Calculated properties

Task: estimate the HSE06 result for P at the Si position paired with C at the N position (P_Si–C_N) in beta-Si3N4 (most stable configuration of each charge state) (remark: the supercell may bias an open shell's anisotropy; not checked against measurements).
Answer: lowest principal value of the force dipole tensor at defect charge q = +1, Fermi level at the top of the valence band (positive when it dilates the crystal) -6.2 eV, elastic dipole P_mid (intermediate eigenvalue, positive for outward expansion of the crystal), charge +1, E_F = VBM 3.7 eV and largest principal elastic dipole component, q = +1, Fermi level referenced to and set at the VBM (positive sign for lattice dilation) 5.8 eV

Q: What does PBEsol give for Sn at the Mo position (Sn_Mo) in alpha-MoSi2 (space group I4/mmm, no. 139) (remark: not checked against measurements)?
A: The lowest eigenvalue of the elastic dipole tensor (positive for lattice expansion) is 9.6 eV, the middle principal value of the elastic dipole tensor P_ij (positive = expands the crystal) is 19.9 eV and the highest principal component of the elastic dipole tensor, P_max (positive for expansion of the host) is 19.9 eV.

Task: estimate the DD-r2SCAN result for a substitutional Rh dopant (Rh_C) in diamond (C) (most stable configuration of each charge state) (remark: the spin is unsure).
Answer: lowest principal value of the force dipole tensor at defect charge q = -1, Fermi level at the top of the valence band (positive when it dilates the crystal) 25.7 eV, elastic dipole P_mid (intermediate eigenvalue, positive for outward expansion of the crystal), charge -1, E_F = VBM 26.6 eV and largest principal elastic dipole component, q = -1, Fermi level referenced to and set at the VBM (positive sign for lattice dilation) 60.6 eV

Task: estimate the PBEsol result for a H interstitial defect (H_i) in BN (space group F-43m, no. 216) (lowest-energy structure on the migration pathway) (remark: not checked against measurements).
Answer: lowest principal value of the force dipole tensor at defect charge q = -1, Fermi level at the top of the valence band (positive when it dilates the crystal) 10.0 eV, elastic dipole P_mid (intermediate eigenvalue, positive for outward expansion of the crystal), charge -1, E_F = VBM 10.0 eV and largest principal elastic dipole component, q = -1, Fermi level referenced to and set at the VBM (positive sign for lattice dilation) 10.9 eV

Task: estimate the HSEsol result for Y on In's site in bixbyite In2O3 (space group Ia-3) (in its lowest form at each charge) (remark: the supercell may bias an open shell's anisotropy; not checked against measurements).
Answer: lowest principal value of the force dipole tensor at defect charge q = +1, Fermi level at the top of the valence band (positive when it dilates the crystal) 2.2 eV, elastic dipole P_mid (intermediate eigenvalue, positive for outward expansion of the crystal), charge +1, E_F = VBM 8.1 eV and largest principal elastic dipole component, q = +1, Fermi level referenced to and set at the VBM (positive sign for lattice dilation) 10.0 eV

Task: estimate the HSE06 result for vanadium at the La position in A-type La2O3 (most stable configuration of each charge state) (remark: the supercell may bias an open shell's anisotropy; not checked against measurements).
Answer: lowest principal value of the force dipole tensor at defect charge q = 0 (positive when it dilates the crystal) -7.4 eV, intermediate eigenvalue of the elastic dipole tensor in charge state 0 (positive for lattice expansion) -7.4 eV and highest principal component of the elastic dipole tensor, P_max (charge state 0, positive for expansion of the host) 0.9 eV

Task: estimate the r²SCAN result for Si on C's site in 3C-SiC (space group F-43m) (in its lowest form at each charge) (remark: not checked against measurements).
Answer: lowest principal value of the force dipole tensor at defect charge q = +1, Fermi level at the top of the valence band (positive when it dilates the crystal) 15.4 eV, elastic dipole P_mid (intermediate eigenvalue, positive for outward expansion of the crystal), charge +1, E_F = VBM 24.1 eV and largest principal elastic dipole component, q = +1, Fermi level referenced to and set at the VBM (positive sign for lattice dilation) 24.1 eV

Q: What does DD-r2SCAN give for a monovacancy (V_Ge) in Ge (most stable configuration of each charge state) (remark: the spin is unsure)?
A: The lowest principal value of the force dipole tensor at defect charge q = -2, Fermi level at the top of the valence band (positive when it dilates the crystal) is -10.5 eV, the elastic dipole P_mid (intermediate eigenvalue, positive for outward expansion of the crystal), charge -2, E_F = VBM is -10.5 eV and the largest principal elastic dipole component, q = -2, Fermi level referenced to and set at the VBM (positive sign for lattice dilation) is -3.2 eV.

Task: estimate the RPBE result for a monovacancy paired with a substitutional vanadium dopant in Al (lowest-energy structure on the migration pathway) (remark: the same calculation in PBEsol missed its lab check).
Answer: lowest eigenvalue of the elastic dipole tensor (positive for lattice expansion) -5.9 eV, middle principal value of the elastic dipole tensor P_ij (positive = expands the crystal) -5.3 eV and highest principal component of the elastic dipole tensor, P_max (positive for expansion of the host) -5.3 eV

Task: estimate the PBEsol result for a vacancy on the N sublattice paired with As at the N position (V_N–As_N) in GaN (lowest-energy structure on the migration pathway) (remark: a rival form or path lies close; not checked against measurements).
Answer: lowest principal value of the force dipole tensor at defect charge q = +1, Fermi level at the top of the valence band (positive when it dilates the crystal) 14.4 eV, elastic dipole P_mid (intermediate eigenvalue, positive for outward expansion of the crystal), charge +1, E_F = VBM 19.3 eV and largest principal elastic dipole component, q = +1, Fermi level referenced to and set at the VBM (positive sign for lattice dilation) 20.6 eV

Q: What does HSE06 give for the O self-interstitial paired with Cl at the O position (O_i–Cl_O) in alpha-Al2O3 (space group R-3c, no. 167) (most stable configuration of each charge state) (remark: not checked against measurements)?
A: The lowest principal value of the force dipole tensor at defect charge q = +1, Fermi level at the top of the valence band (positive when it dilates the crystal) is 22.4 eV, the elastic dipole P_mid (intermediate eigenvalue, positive for outward expansion of the crystal), charge +1, E_F = VBM is 37.6 eV and the largest principal elastic dipole component, q = +1, Fermi level referenced to and set at the VBM (positive sign for lattice dilation) is 42.8 eV.

Task: estimate the r²SCAN result for Pt at the Si position (Pt_Si) in zinc-blende SiGe (ordered alloy, lowest-energy configuration for each charge state) (remark: the spin is unsure; not checked against measurements).
Answer: lowest principal value of the force dipole tensor at defect charge q = -1, Fermi level at the top of the valence band (positive when it dilates the crystal) -5.9 eV, elastic dipole P_mid (intermediate eigenvalue, positive for outward expansion of the crystal), charge -1, E_F = VBM -0.3 eV and largest principal elastic dipole component, q = -1, Fermi level referenced to and set at the VBM (positive sign for lattice dilation) 8.7 eV